DFT results

HSE06 predicts that IrBaK2O4 in I-4m2 (+2% isotropic strain within the (001) plane) has a calculated bandgap of 2.41 eV.
evGW0@r2SCAN predicts that In3ScC3 in P63/mmc has a calculated bandgap of 0.88 eV.
HSE06 gives AlNb2TiC2 in P63/mmc a calculated bandgap of 0.00 eV.
rev-vdW-DF2 predicts that VSb3Te8 in R-3m has a calculated bandgap of 0.00 eV.